With r²SCAN, we obtain for hcp lanthanum in P6_3/mmc, hexagonal (biaxially strained by +0.8% in the (0001) plane) an out-of-plane strain normal to (0001) of -0.411 %.
With GGA-PBE, we obtain for Cd2TiGeO6 in R3 (+1% biaxial strain in the (0001) plane) an out-of-plane strain normal to (0001) of -0.884 %.